Computed values

Within r2SCAN meta-GGA, perovskite YGaO3 [No. 62] is found to have a r2SCAN Boltzmann-transport lattice thermal conductivity κl along the best-conducting direction at 300 K of 7.44 W/(m K). Within r2SCAN meta-GGA, Zn2SnGeN4 [No. 31] is found to have a r2SCAN Boltzmann-transport lattice thermal conductivity κl along the best-conducting direction at 300 K of 47.48 W/(m K). Ca6ZrO8 [No. 225] was studied in r2SCAN meta-GGA, where its r2SCAN Boltzmann-transport lattice thermal conductivity κl along the best-conducting direction at 300 K equals 7.47 W/(m K) and its relative increase in r²SCAN κ_lat at T = 300 K on removing phonon-isotope scattering equals 1.08 %. Cu2InGaO4 [P-3m1] was studied in r2SCAN meta-GGA, where its r2SCAN Boltzmann-transport lattice thermal conductivity κl along the best-conducting direction at 300 K equals 21.44 W/(m K) and its relative increase in r²SCAN κ_lat at T = 300 K on removing phonon-isotope scattering equals 1.83 %. Within r2SCAN meta-GGA, MgPdTe [No. 216] (temperature: 300) (remark: without scattering by electrons; metallic, and in good metals electrons carry most of the heat; the lattice part leaves out scattering by electrons, so may be too high) is found to have a r2SCAN Boltzmann-transport lattice thermal conductivity κl along the best-conducting direction at 300 K of 4.79 W/(m K), an isotope-pure κph at T = 300 K, averaged over directions (BTE, r2SCAN) of 4.87 W/(m K), a BTE-calculated LTC along the a axis at 300 K using r2SCAN of 4.79 W/(m K), a κL along b at 300 K (r2SCAN, phonon BTE) of 4.79 W/(m K) and a κL along c at 300 K (r2SCAN-BTE) of 4.79 W/(m K). Within r2SCAN meta-GGA, Ag2Ga2TeSe3 [No. 5] is found to have a r2SCAN Boltzmann-transport lattice thermal conductivity κl along the best-conducting direction at 300 K of 0.88 W/(m K). Within r2SCAN meta-GGA, BaWN3 [No. 14] is found to have a r2SCAN Boltzmann-transport lattice thermal conductivity κl along the best-conducting direction at 300 K of 3.87 W/(m K). BaIn2As2 [No. 10] was studied in r2SCAN meta-GGA, where its r2SCAN Boltzmann-transport lattice thermal conductivity κl along the best-conducting direction at 300 K equals 3.29 W/(m K).